Simulation summary

r²SCAN run on AuO [P42/mmc] finished: density = 11.68 g/cm³, average nearest-neighbour interatomic distance = 2.148 Å, unit-cell edge length a = 3.372 Å, lattice parameter c = 5.327 Å, mean Au-site bond distance (CN = 4) = 2.148 Å
PBEsol run on Mg4CsP3 [P4/mmm, tetragonal] finished: density = 2.726 g/cm³, average nearest-neighbour interatomic distance = 2.711 Å, unit-cell edge length a = 4.352 Å, lattice parameter c = 10.39 Å, mean Mg-site bond distance (CN = 9) = 2.892 Å